First-principles data

crystal  symmetry  system  method  nearest O–Mo separation [angstrom]  off-center displacement of O from the vacancy at the nearest ideal Mo site [angstrom]
cubic Mo  Im-3m  O–vacancy complex, O next to 5 Mo  DFT (r2SCAN)  2.04  1.31